Q: What does r2SCAN give for interstitial H near the interface of nitrided SiO2 on Si0.75Ge0.25(110) strained to Si (5.1 Å into the amorphous SiO2 from interface 2, bonded to 1 O at charge +1, bonded to 1 Si at charge -1) (remark: one site in one model; its depth differs with its charge; the same calculation in HSE06 missed its lab check)?
A: The transition level above valence band of Si0.75Ge0.25 (+1/-1) is 0.18 eV.

Task: estimate the HISS result for a vacancy on a Si site near the interface of pseudomorphic Si on Si₀.₇₅Ge₀.₂₅(001) (2.1 Å into the Si0.75Ge0.25 from interface 1, at a site bonded to 4 Si) (remark: one site in one model; one charge is only metastable; a nearby site is lower; a lower state of another sort isn't counted; the same calculation in HSE06 missed its lab check).
Answer: transition level above valence band of Si0.75Ge0.25 (+2/+1) -0.04 eV

Q: What does r2SCAN give for Ti on Si's site with added H near the interface of HfO2/SiO2 on Si0.75Ge0.25(001) strained to Si (3.2 Å into the Si0.75Ge0.25 from interface 1, the upper (001) face of Si0.75Ge0.25 against SiO2) (remark: one site in one model; the passivant doesn't stay bonded at the defect; includes a wider rearrangement of the stack; not checked against measurements)?
A: The transition level above valence band of Si0.75Ge0.25 (+1/0) is 0.19 eV, the transition level above valence band of Si0.75Ge0.25 (+1/-1) is 0.18 eV and the transition level above valence band of Si0.75Ge0.25 (0/-1) is 0.17 eV.